First-principles data

formula, space group, case, method, result
PbO, -, "2D form, uniaxial ε = +2% along the shortest lattice translation", PBE0@PBE, conduction band minimum below the vacuum level 1.7 eV
CaSrLi8B4O12, P2/m, -, MACE-MPA-0 (machine-learned potential), V/N 11 Å³/atom